FeNi [P4/mmm], on the lattice of FePd by EAM (force field) → lowest optical phonon at the zone centre (negative if imaginary) 127.7 cm⁻¹
Al4SbPAs2 [Pm, #6], -3% biaxial strain in the (001) plane by PET-OMat-S (machine-learned potential) → lowest optical phonon at the zone centre (negative if imaginary) 46.92 cm⁻¹